r2SCAN gives Li2HgCl3I [P1] (remark: doubtful) a harmonic average of the effective mass of holes over crystal directions of 2.327 m0.
PBEsol+U gives HfBa2OS3 [Immm] a harmonic average of the effective mass of holes over crystal directions of 0.599 m0, an isotropic shear modulus μ (Hill approximation) of 38.18 GPa, an isotropic Young's modulus in the Voigt–Reuss–Hill (VRH) scheme of 98.07 GPa, a νH of 0.284 and a polycrystalline P-wave velocity of 4.708 km/s.